DFT results

Task: estimate the r²SCAN result for an O atom (neighbours Ga at 1.84 Å (which has 4 O), Zn at 2.04 Å (5 O), In at 2.15 Å (5 O), In at 2.50 Å (5 O); 2.38 Å from the defect) at an O vacancy holding one H (charge +1; as H on metal; the missing O was bonded to 3 Ga and 1 Zn; nearest metals Ga at 2.1 Å, Zn at 2.2 Å, Ga at 2.4 Å, Ga at 2.5 Å and Ga at 3.1 Å) in a-InGaZnO4 at a low density of 5.53 g/cm³ (remark: such values missed their lab check; a learned potential made the glass; the structure isn't a minimum in HSE06).
Answer: ¹⁷O quadrupole coupling C_Q (eQV_zz/h) 3.63 MHz and asymmetry parameter of the nuclear quadrupole interaction 0.67